Task: estimate the LAK on r2SCAN geometries result for an O atom (bonded to 3 In; 3.49 Å from the defect) at an O vacancy (charge 0; the missing O was bonded to 2 In and 1 Ga; nearest metals In at 1.9 Å, In at 2.1 Å, Ga at 2.2 Å, In at 3.6 Å and In at 3.6 Å) in amorphous InGaO_x (In/Ga = 2/1) (remark: such values missed their lab check; a learned potential made the glass; it may ionize in a larger cell).
Answer: ¹⁷O C_Q 5.46 MHz

Q: What does r²SCAN give for an O atom (bonded to 3 In; 3.77 Å from the defect) at an O vacancy (charge +2; the missing O was bonded to 3 In; nearest metals In at 1.9 Å, In at 2.2 Å, In at 2.5 Å, In at 3.0 Å and In at 3.2 Å) in amorphous InZnO_x (In/Zn = 2/1) (remark: such values missed their lab check; a learned potential made the glass)?
A: The ¹⁷O C_Q is 5.88 MHz and the quadrupolar asymmetry is 0.39.